Simulation summary

CdTe (cadmium telluride), In-H pair (In$_{\mathrm{Cd}}$–H$_{\mathrm{i}}$), charge 0, atom: Te with 3 Cd at 2.81 Å and 1 In at 3.57 Å, 2.5 Å from the defect | HSE06 ΔSCF on r²SCAN geometries (remark: such values missed their lab check, which had only other elements) | core-level Te 3d binding-energy shift (relative to the perfect crystal) -0.30 eV